First-principles data

AMSET without the carriers' screening of phonons (r2SCAN's bands fitted to HSE06's, with spin-orbit coupling) run on GaRh3O6 (R3), temperature: 900, bands: hse06, carriers: electrons, doping: 19 finished: AMSET electron drift mobility at T = 900 K = 3 cm2/V·s, AMSET-calculated n-type mobility at 900 K along the axis with the second-highest mobility = 3 cm2/V·s, relative contribution of polar optical phonons to electron scattering in the pure crystal at 900 K = 70 %, electron POP scattering rate at 900 K (undoped crystal) = 164.0 per ps, AMSET-calculated mobility at 900 K for an electron concentration of 10¹⁹ cm⁻³ = 3 cm2/V·s, AMSET n-type conductivity at 900 K for n = 10¹⁹ cm⁻³ = 4 S/cm
r2SCAN+rVV10 run on BiScS3 (R3m), temperature: 300 finished: r2SCAN BTE lattice thermal conductivity along c at 300 K = 1.69 W/m·K
isotropic Eliashberg theory in PBEsol run on monoclinic Nb₅C₄N (C2/m) finished: isotropic Eliashberg Tc = 15.4 K
scattering in proportion to the density of states in r2SCAN with spin-orbit coupling run on trigonal SbS (P3̄m1), temperature: 300 finished: Seebeck coefficient α (no doping, 300 K, 1/τ ∝ DOS) = -109 uV/K
r2SCAN run on tetragonal GeNbSe (P4/nmm), (001) slab finished: WF = 4.63 eV
r2SCAN run on hexagonal SrCa₃Al₄Si₄ (P6̄m2) finished: modulus of rigidity = 43 GPa, Young's modulus E = 104 GPa
r2SCAN+rVV10 run on orthorhombic HOF (P2₁2₁2₁) finished: V/N = 8.9 Å³/atom
phonons alone in r2SCAN, at 300 K run on hexagonal V₂BS (P6₃/mmc), spin-orbit: if heavy finished: r2SCAN electron-phonon resistivity at 300 K, SOC-corrected where applicable = 21.90 μΩ·cm, conduction-electron mean free path at 300 K calculated with r2SCAN plus any correction for spin-orbit interaction = 5.5 nm
r2SCAN run on tetragonal CaLa₂PdAu₅In₃ (I4̄m2) finished: V/N = 22.4 Å³/atom
r2SCAN+rVV10 run on CsSbCl3 (Pm-3m) finished: theoretical density = 3.64 g cm⁻³, formation energy ΔEcp relative to the most competing phases = 237 meV atom⁻¹, cohesive energy per atom = 2.87 eV/atom, Fermi-level density of states = 0.36 per eV per atom
r2SCAN+rVV10 run on trigonal PbBi₃Te₂ (P3̄m1) finished: spectral width of the hyperbolic region = 0.03 eV, C*ab = 0.0, L* colour parameter = 95, color coordinate a* = 0.00, yellowness (b*) = 0.0, lowest plasma energy ħω_p over all polarisations = 4.72 eV
r2SCAN+U run on rhombohedral TbFeO₃ (R3c) (remark: 4f moments left out) finished: maximum atomic magnetic moment μ_max = 3.91 μB, saturation magnetisation μ_0M_s = 0.00 T, ferromagnetic stabilization energy relative to the lowest competing magnetic order = -215 meV per magnetic atom; vs experiment: TbFeO3 (Pnma): ordered moment = 8.6 μB (for Tb, 1.5 K, total of two non-collinear modes, neutron diffraction); TbFeO3 (orthoferrite, Pnma): saturation magnetisation = 0.0137 T (weak net moment of canted antiferromagnet)
r2SCAN run on cubic Nb₆NiAl (Pm3̄) finished: theoretical density = 7.94 g cm⁻³, formation energy ΔEcp relative to the most competing phases = 63 meV atom⁻¹, Fermi-level density of states = 1.51 per eV per atom
r2SCAN run on orthorhombic WRe₈Ru (Amm2) finished: net magnetic moment μ = 0.00 Bohr magnetons per atom
r2SCAN run on orthorhombic RbKAl₂O₄ (Pbca) finished: modulus of rigidity = 43 GPa, Young's modulus E = 108 GPa
HSEsol run on tetragonal Cu₄CdZnO₈ (I4̄) finished: calculated min. direct gap = 1.86 eV, theoretical density = 6.76 g cm⁻³, formation energy ΔEcp relative to the most competing phases = 139 meV atom⁻¹
HSEsol run on LaY3Ge3 (R3c) finished: net magnetic moment μ = 0.00 Bohr magnetons per atom
PBEsol run on hexagonal Pt₃InGa₂ (P6/mmm) finished: net magnetic moment μ = 0.00 Bohr magnetons per atom
r2SCAN run on monoclinic Zr₈C₂N₃ (C2/m) finished: modulus of rigidity = 96 GPa, Young's modulus E = 245 GPa
r2SCAN run on rock-salt ZrN finished: modulus of rigidity = 158 GPa, Young's modulus E = 396 GPa; vs experiment: shear modulus = 160 GPa, Young's modulus = 510 GPa (fcc)
anisotropic Eliashberg theory in r2SCAN run on YRh4B4 (P42/n) finished: anisotropic Eliashberg Tc (r2SCAN, with any spin-orbit correction) = 0.0 K
r2SCAN run on cubic Ru₄AlSi₃ (Im3̄m) finished: modulus of rigidity = 130 GPa, Young's modulus E = 336 GPa
anisotropic Eliashberg theory in r2SCAN run on orthorhombic Sc₄GeS₃ (Pmmm), spin-orbit: if heavy finished: anisotropic Eliashberg Tc (r2SCAN, with any spin-orbit correction) = 0.4 K
r2SCAN run on tetragonal CaB₄ (P4/mbm) finished: theoretical density = 2.65 g cm⁻³, formation energy ΔEcp relative to the most competing phases = -19 meV atom⁻¹, cohesive energy per atom = 5.84 eV/atom, Fermi-level density of states = 0.13 per eV per atom
r2SCAN run on Pt4SeS3 (P2) finished: B0 = 151 GPa
r2SCAN run on monoclinic Ba₃Al₆Ge₂O₁₆ (C2) finished: theoretical density = 3.88 g cm⁻³, formation energy ΔEcp relative to the most competing phases = 45 meV atom⁻¹, cohesive energy per atom = 5.96 eV/atom
r2SCAN run on BaSnSeS2 (Pnma), carriers: electrons, per-atom: 0.1 finished: SC transition temperature (r2SCAN, electron-doped, 0.1 e⁻/atom) = 5.1 K, Tc (anisotropic, r2SCAN, 0.1 e⁻/atom doping) = 5.4 K, r2SCAN λep at 0.1 e⁻/atom doping = 0.71, Allen-Dynes logarithmic average frequency ωln for n-type doping of 0.1 carriers per atom, calculated with r2SCAN = 12.7 meV
Boltzmann equation in r2SCAN+rVV10 run on triclinic LiCuAsP₃ (P1̄), temperature: 300 finished: direction-averaged lattice contribution to the thermal conductivity at 300 K from Boltzmann transport theory at the r2SCAN level = 6.69 W/m·K, lowest principal lattice thermal conductivity at 300 K from the phonon Boltzmann equation with r2SCAN force constants = 5.24 W/m·K, max-to-min anisotropy ratio of the phonon thermal conductivity at 300 K from r²SCAN BTE calculations = 1.64, mean ratio of phonon line width to phonon frequency at 300 K (DFT-BTE, r2SCAN) = 1.45 %, coherence fraction κC/(κP + κC) at 300 K from r2SCAN BTE calculations = 1.93 %
r2SCAN+rVV10 run on Ta5Sn2Ge (Cmcm) finished: theoretical density = 13.72 g cm⁻³, formation energy ΔEcp relative to the most competing phases = 138 meV atom⁻¹, cohesive energy per atom = 6.59 eV/atom, Fermi-level density of states = 0.50 per eV per atom
HSE06 run on monoclinic LiMg₂InSb₄ (Pc) finished: calculated band-gap energy = 0.84 eV
PBEsol run on α-NdB₃O₆ finished: modulus of rigidity = 56 GPa, Young's modulus E = 147 GPa
r2SCAN+rVV10 run on Cu6As4S9 (P21) finished: theoretical density = 4.53 g cm⁻³, formation energy ΔEcp relative to the most competing phases = 36 meV atom⁻¹, cohesive energy per atom = 3.67 eV/atom; vs experiment: Cu6As4S9 (sinnerite, P1): density = 4.46 g/cm³ (synthetic, calculated from cell, X-ray cell)